{"compound": "SrCaZnSb2", "space_group": "Cmc2_1", "method": "r2SCAN+rVV10 and r2SCAN", "remark": "signs depend on the cell's orientation", "piezoelectric stress coefficient e15 [C m⁻²]": 0.10, "piezoelectric stress coefficient e24 [C m⁻²]": 0.23, "piezoelectric stress coefficient e31 [C m⁻²]": 0.26, "piezoelectric stress coefficient e32 [C m⁻²]": 0.55, "piezoelectric stress coefficient e33 [C m⁻²]": -0.93}
{"compound": "SrCaNF", "space_group": "R3m", "method": "r2SCAN", "remark": "signs depend on the cell's orientation", "piezoelectric stress coefficient e15 [C m⁻²]": 0.17, "piezoelectric stress coefficient e22 [C m⁻²]": 0.41, "piezoelectric stress coefficient e31 [C m⁻²]": 0.09, "piezoelectric stress coefficient e33 [C m⁻²]": -0.10}
{"compound": "CrTiVSe4", "space_group": "Cm", "method": "r2SCAN and PBEsol+U", "remark": "signs depend on the cell's orientation", "piezoelectric stress coefficient e11 [C m⁻²]": 0.06, "piezoelectric stress coefficient e12 [C m⁻²]": 0.18, "piezoelectric stress coefficient e13 [C m⁻²]": 0.28, "piezoelectric stress coefficient e15 [C m⁻²]": -0.07, "piezoelectric stress coefficient e24 [C m⁻²]": 0.14, "piezoelectric stress coefficient e26 [C m⁻²]": 0.07}
{"compound": "Mg2ScWO6", "space_group": "P1", "method": "r2SCAN+U and HSE06", "remark": "signs depend on the cell's orientation", "piezoelectric stress coefficient e11 [C m⁻²]": 0.25, "piezoelectric stress coefficient e12 [C m⁻²]": 0.31, "piezoelectric stress coefficient e13 [C m⁻²]": 0.26, "piezoelectric stress coefficient e14 [C m⁻²]": -0.10, "piezoelectric stress coefficient e15 [C m⁻²]": 0.68, "piezoelectric stress coefficient e16 [C m⁻²]": -0.49}